First-principles data

Ir3S2Te4 (C2/m) by HSEsol => electronic density of states near the Fermi level (within about 0.4 eV) 0.149 states/eV per atom